DFT results

| crystal | space group | case | functional | remark | result | expt. |
|---|---|---|---|---|---|---|
| B₅P₂AsSb₂ | Imm2 | - | OFR2 | doubtful: it includes the strain energy of another functional's geometry | formation energy 0.03 eV per atom | - |
| BaCu₂O₂ | I4₁/amd | substitutional Zr on the Cu site, on 1 of 12 sublattice sites | DFT (LDA) | doubtful | net spin moment of the cell 0.363 μB; largest spin moment on one atom 0.188 μB | - |
| (010)-oriented Pb₂SnSSe₂ surface | Imm2 | 12.0 Å thick film | DFT-r2SCAN | - | electron affinity 3.17 eV | - |
| MgHf2Ir3 | P4/mmm | - | DFT-PBEsol | - | bulk modulus 175 GPa | - |
| zirconium monoarsenide (ZrAs) | Fm3̄m | - | PET-OMAD-S (machine-learned potential) | - | highest zone-centre vibration of the computed cell 238.7 cm⁻¹ | - |
| Al₅NAs₃Sb | P1 | substitutional Si on the Sb site, on 1 of 4 sublattice sites | AM05 | doubtful: it includes the strain energy of another functional's geometry | substitution energy 0.52 eV | - |
| MgMoF₆ | P3̄1c | substitutional Fe on the Mo site, on 1 of 6 sublattice sites | DFT-r2SCAN | - | lattice constant a 4.966 Å; lattice constant c 9.398 Å; mean distance from the doped site to its 6 nearest neighbours 1.941 Å; change in volume per atom -1.032 % | - |
| PtGaGe | F4̄3m | neutral Ge-on-Pt antisite defect, 24 atoms per supercell, pure elements as reference | r²SCAN+D3(BJ)-ATM+SOC | doubtful | formation energy 2.21 eV | - |
| CaY₂Se₄ | P2/m | - | DFT-r2SCAN | - | lattice constant a 7.045 Å; lattice constant b 4.135 Å; lattice constant c 7.185 Å | - |
| (110)-oriented TaRuCoGa surface | F4̄3m | 6.4 Å thick film | DFT-HSE06 | - | density of states within about 0.2 eV of the Fermi level 0.236 states/eV per atom; spin polarisation near the Fermi level 12.81 %; largest spin moment on one atom 1.633 μB | - |
| Pd2InAl | P4/mmm | - | PET-OMat-S (machine-learned potential) | - | bulk modulus 119 GPa | - |
| B6P | R-3m | - | DFT-r2SCAN | doubtful: it includes the strain energy of another functional's geometry | formation energy -0.32 eV per atom | formation enthalpy -129.7 kJ/mol (298 K, from white phosphorus; uncertainty up to 25 kcal/mol; assumed Debye temperature used, vapour equilibrium) |
| Au12Ag3Ga | P4/mmm | - | DFT-r2SCAN | - | density of states within about 0.4 eV of the Fermi level 0.301 states/eV per atom | - |
| Pd3Sn2S2 | I213 | N substituting for S, 1 in 8 | DFT-PBEsol | - | substitution energy 2.17 eV | - |
| (101)-oriented Ti₅AlPb₂ surface | I4/mcm | 11.6 Å thick film | r²SCAN+SOC | - | density of states within about 0.2 eV of the Fermi level 1.147 states/eV per atom | - |
| Ti₂Ru₃Ga | P3̄m1 | neutral missing Ru atom (next to 3 Ga and 5 Ti), calculated in a cell of 36 atoms | DFT-r2SCAN | - | mean outward shift of the defect site's first shell of neighbours -0.047 Å; largest shift of a host atom 0.070 Å | - |
| Y4Ge2N | I4/mmm | As substituting for Ge, 1 in 10 | MACE-MPA-0 (machine-learned potential) | - | substitution energy -1.04 eV | - |
| Pd3AgZn | C2/m | (001) surface, 7.0 Å film | DFT-r2SCAN | - | work function 4.44 eV | - |
| double perovskite Bi₂MnNiO₆ | P2₁/c | substitutional Sn on the Bi site, on 1 of 8 sublattice sites | DFT-r2SCAN | - | net spin moment of the cell 21 μB; largest spin moment on one atom 3.439 μB | - |
| Li₂AgAsS₄ | I4̄2m | - | DFT-r2SCAN | - | volume 21.0 Å³ per atom | - |
| Hf₂TaMoSi₂ | Pmc2₁ | substitutional vanadium on the Ta site, on 1 of 4 sublattice sites | DFT-HSE06 | - | density of states within about 0.4 eV of the Fermi level 0.216 states/eV per atom | - |
| In₅AlP₃Sb₃ | Cm | substitutional Sn on the Sb site (next to 4 In), on 1 of 9 sublattice sites | DFT-PBEsol | doubtful | substitution energy 0.67 eV | - |
| Co3Ni8 | C2/m | (100) surface, 7.5 Å film | HSEsol | - | calculated band gap 0.00 eV | - |
| Ni₉InSn₂ | P4/mmm | - | SOGGA | - | density of states within about 0.4 eV of the Fermi level 1.066 states/eV per atom; spin polarisation near the Fermi level -8.64 %; largest spin moment on one atom 0.118 μB | - |
| A15 chromium | - | substitutional Be impurity (12-fold site), on 1 of 32 sublattice sites | OFR2 | - | density of states within about 0.4 eV of the Fermi level 0.793 states/eV per atom | - |
| ordered Sr₀.₈Ca₀.₂O | I4/m | substitutional Y on the Ca site, on 1 of 4 sublattice sites | TM | doubtful: it includes the strain energy of another functional's geometry | substitution energy -0.08 eV | - |
| Co | P6/mmm | (0001) surface, 3.2 Å film | DFT-PBEsol | - | surface energy 2.75 J/m² | Co (Fm-3m): mean surface energy 2.282 J/m² (high temperature, near melting point) |
| (010)-oriented InAlTe₃ surface | Cc | 19.3 Å thick film | PBEsol+D3(BJ) | - | calculated band gap 0.76 eV | - |
| Nb₄Pd₅ | I4/mmm | neutral missing Pd atom (next to 6 Nb and 6 Pd), calculated in a cell of 27 atoms | DFT-r2SCAN | - | mean outward shift of the defect site's first shell of neighbours -0.031 Å; largest shift of a host atom 0.086 Å | - |
| (100)-oriented ZrIn₂Al surface | I4/mmm | 4.1 Å thick film | DFT (LDA) | doubtful | density of states within about 0.2 eV of the Fermi level 0.772 states/eV per atom | - |
| Ti2WCo9 | R3m | neutral Ti-on-Co antisite (site 1 of 3), 36-atom cell, from the pure elements | MS-PBEl | doubtful: it includes the strain energy of another functional's geometry | formation energy 0.55 eV | - |
| Na₃Sr₃As₂Sb | P6̄2m | - | DFT-PBEsol | - | hole mass (harmonic mean over directions) 0.283 m_e | - |